Simulation summary

When Ag2 Li2 Pd1 (P4/mmm, no. 123) is calculated with rev-vdW-DF2, the cell volume per atom is 14.7 Å³/atom. When Zn2AlPN4 (Pmn21) is calculated with r2SCAN, without spin-orbit coupling, over all directions, the CBM effective mass is 0.35 m₀. We ran DFT-r2SCAN on MnGaN2 (Pna21) and found that its bulk modulus K is 172 GPa. When Ag2BiZn2GaTe2O12 (I41/acd) is calculated with DFT-r2SCAN, the cell volume per atom is 12.8 Å³/atom. When Be4 Cu1 F1 O4 (P3m1, no. 156) is calculated with Boltzmann equation in r2SCAN+U, the proportion of κ_lat due to intermode phonon tunnelling at 300 K (Boltzmann transport, r²SCAN+U) is 0.14 %, the r2SCAN+U Boltzmann-transport phonon thermal conductivity anisotropy factor (highest/lowest direction) at T = 300 K is 3.71, the lowest directional κL at 300 K (r2SCAN+U, phonon BTE) is 35.15 W m⁻¹ K⁻¹, the mean relative phonon linewidth at 300 K (BTE, r2SCAN+U) is 0.35 %, the average lattice thermal conductivity at 300 K from the Boltzmann transport equation with r2SCAN+U is 98.72 W m⁻¹ K⁻¹ and the κl,avg at T = 300 K and grain size d = 20 nm from r²SCAN+U is 25.5 W m⁻¹ K⁻¹. When NaSc5Ni4Bi4Te2 (P3m1) (temperature: 300) is calculated with DFT-HSE06 (remark: k-mesh untested), the HSE06 BTE lattice thermal conductivity κL in the best-conducting direction at 300 K is 4.22 W m⁻¹ K⁻¹, the κL,avg (300 K, isotopically pure, BTE, HSE06) is 3.11 W m⁻¹ K⁻¹, the phonon thermal conductivity along a at 300 K from the BTE with HSE06 force constants is 4.22 W m⁻¹ K⁻¹, the phononic thermal conductivity κph parallel to the crystallographic b axis at 300 K from the BTE at the HSE06 level is 4.22 W m⁻¹ K⁻¹ and the κL,c (300 K, BTE, HSE06) is 0.77 W m⁻¹ K⁻¹. When titanium nitride fluoride (TiNF) (Pmmn, no. 59) is calculated with r2SCAN+rVV10, the formation enthalpy is -2.52 eV per atom. We ran G0W0 from r2SCAN on ordered Hf₀.₇₅Zr₀.₂₅N (P6₃/mmc, no. 194) and found that its inelastic lifetime τ of 2 eV electrons in the G0W0 approximation is 8.9 fs, its G0W0 electron inelastic mean free path at 2 eV is 5.3 nm, its G0W0 electron inelastic mean free path at 5 eV is 0.7 nm, its hot-hole lifetime at 2 eV (G0W0) is 5.6 fs and its G0W0 hole inelastic mean free path at 2 eV is 4.2 nm.